DFT results

Within r²SCAN, N2 Sc3 Tl1 [P6₃/mmc, no. 194] is found to have a heat of formation of -1.59 eV/atom.
Au2 O8 Sr5 [I4/mmm, no. 139] was studied in r²SCAN, where its Wulff shape elongation equals 1, its flatness of the equilibrium crystal habit equals 1.51, its dominant facet family's share of the equilibrium crystal shape (ECS) area equals 82 %, its area-weighted mean surface energy from the Wulff construction equals 0.89 J/m², its 5 nm particle formation energy equals -2.084 eV/atom and its equilibrium morphology sphericity equals 0.87.
Bi6 O36 Sb1 Y17(001) [P1, no. 1] was studied in r²SCAN (remark: may be polar), where its specific surface energy equals 1.07 J/m².
Within r²SCAN, the (110) surface of OsS2 [Pnnm] is found to have a specific surface energy of 1.49 J/m².
Within r²SCAN, a neutral vacant copper site (VCu) in ordered Cu₂Te₀.₅Se₂.₅ [Pmmn, no. 59] (Cu-rich) is found to have an energy of formation of 0.61 eV.
Ag1 P1 S3 [C2/m, no. 12] was studied in r²SCAN+rVV10, where its compression modulus equals 27 GPa.
Within r²SCAN, the (110) surface of Li2SrGeS4 [I-42m] is found to have a specific surface energy of 0.57 J/m².
LiAgGa2S4 [I-4] was studied in r²SCAN+rVV10, where its heat of formation equals -0.91 eV/atom.
A neutral vacant oxygen site (VO) in Ge1 Ni1 O2 [P2₁, no. 4] was studied in r²SCAN+U, where its net magnetic moment of the vacancy supercell relative to the pristine supercell equals 0.00 Bohr magnetons.
Ca1 In2 P2(101̄0) [P6₃/mmc, no. 194] was studied in RPBE, where its RPBE E_ads(N₂, molecular) equals -0.08 eV.
Ga2 Pb1 Te4 [Cccm, no. 66] was studied in the study of doping limits (r²SCAN+rVV10, against HSE06's band edges), where its n-type Fermi-level pinning position below the conduction band edge equals 0.27 eV and its EF − EV at the p-type doping limit equals 0.47 eV.
Within r²SCAN+rVV10, O8 Sb3 Ta1(010) [Pc, no. 7] (remark: about 0.9 eV less on a face of like energy; a learned potential puts a cut that couldn't be used 0.23 J/m² lower) is found to have an EA (semi-local DFT) of 4.36 eV and a semi-local DFT ionization potential (IP) of 7.13 eV.
A neutral vacant selenium site (VSe) in Cu1 Ga1 Se4 Sn1 [I4̄, no. 82] (Se-rich) was studied in r²SCAN+rVV10, where its energy of formation equals 1.95 eV.
Ag2 Cu1 Mg1 [I4/mmm, no. 139] was studied in r²SCAN, where its average volume per atom equals 16.0 Å³/atom.
ordered Sr₁.₇₅Ca₀.₂₅Ti₃O₈ [Cm, no. 8] was studied in HSE06, where its heat of formation equals -3.24 eV/atom.
Nb1 Ni1 Si1(210) [Pnma, no. 62] was studied in the study of adsorption in BEEF-vdW (on RPBE's structures), where its standard deviation of the oxygen adsorption energy over the BEEF-vdW ensemble equals 0.24 eV, its standard deviation of the carbon adsorption energy over the BEEF-vdW ensemble equals 0.19 eV and its Bayesian error estimate (BEEF-vdW) for the difference in carbon and oxygen adsorption energies equals 0.30 eV.